Calculated properties

| Compound | Symmetry | Case | measured | Method | Remark | Result |
|---|---|---|---|---|---|---|
| CoAg | R-3m | spins alternating (0001) planes | - | HSE06 hybrid DFT | - | magnetic moment 0.00 Bohr magnetons per atom |
| Bi₂NaLiTe₄ | #74 | Imma ordering, 46% unlike pairs | - | evGW@r²SCAN | - | calculated band gap Eg 1.86 eV |
| CdY2GaO | P4/mmm | - | - | HSE06 hybrid DFT | - | average DOS within approximately ±0.2 eV of the Fermi level 0.372 states/eV per atom |
| UTlF₆ | #148 | - | - | HISS | - | largest local magnetic moment (spin contribution) 0.856 μB |
| Co5SnAs2 | Immm | - | - | r²SCAN+rVV10 | - | formation energy per atom 0.00 eV per atom |
| cubic perovskite lithium tantalate | - | - | - | r2SCAN meta-GGA | doubtful | CBM effective mass 0.42 m₀ |
| Ga₃Ir₂Fe | #123 | in the unit cell of FeCo₂Ga₃ | - | r2SCAN meta-GGA | doubtful: it relaxed to a cell whose proportions differ from the given one's by over 8% | elastic stiffness c33 324.6 GPa; elastic stiffness c44 156.3 GPa; Voigt-Reuss-Hill Poisson ratio ν_VRH 0.349; polycrystalline longitudinal elastic wave velocity vl 5.694 km s⁻¹; shear sound speed (polycrystalline) 2.745 km s⁻¹; elastic Debye temperature θD 401.1 K |
| Cu₃AgPd₂ | #70 | - | - | MACE-MPA-0 (machine-learned potential) | - | GH 35.72 GPa; aggregate Young's modulus Y (VRH) 98.26 GPa; Voigt-Reuss-Hill Poisson ratio ν_VRH 0.375; polycrystalline longitudinal elastic wave velocity vl 4.239 km s⁻¹; shear sound speed (polycrystalline) 1.894 km s⁻¹; elastic Debye temperature θD 262.6 K |
| GaB₄As₃PSb | #1 | biaxially strained by +2% in the (100) plane | - | r2SCAN meta-GGA | - | largest Sb–ligand distance in the first coordination shell 2.326 angstrom; relative change in the (100) interplanar spacing -0.736 % |
| NbInS₃ | #11 | - | - | r²SCAN+D3(BJ) | - | formation energy per atom -0.91 eV per atom |
| Al₃Fe₅ | #65 | uniaxially strained by -0.75% along [001] | - | r2SCAN meta-GGA | doubtful: it relaxed to a cell whose proportions differ from the given one's by over 8% | spectral reflectance at 589 nm 50.62 %; optical constant n at 589 nm 3.097; extinction coefficient at 589 nm 2.881; optical constant n at 193 nm 1.924; extinction coefficient at 193 nm 1.975 |
| Al₂BiLuO₆ | #123 | - | - | DFT (PBEsol) | - | calculated band gap Eg 2.83 eV |
| CoCr₄Zr | #123 | - | - | r²SCAN+rVV10 | doubtful: the run may have ended in a false, metastable or unconverged electronic or spin state | formation energy per atom 0.27 eV per atom |
| Pd₆FeHf | #123 | in the unit cell of HfTiPd₆ | - | HSE03 | - | DOS spin polarization near EF -11.94 %; largest local magnetic moment (spin contribution) 3.905 μB |
| rhombohedral graphite (C) | R-3m | -1% uniaxial strain along [0001] | unstrained C (phase not stated): refractive index 2.42 (at 589 nm, coordination 4) | rev-vdW-DF2 | doubtful: so small a gap may close between the k-points | strong optical absorption onset E_onset at 10 μm⁻¹ 0.169 eV; spectral reflectance at 589 nm 26.85 %; optical constant n at 589 nm 2.597; extinction coefficient at 589 nm 1.124; optical constant n at 193 nm 0.940; extinction coefficient at 193 nm 0.432 |
| InBa | #63 | - | - | PET-OMat-S (machine-learned potential) | doubtful: it relaxed to a cell whose proportions differ from the given one's by over 8% | formation energy per atom -0.41 eV per atom |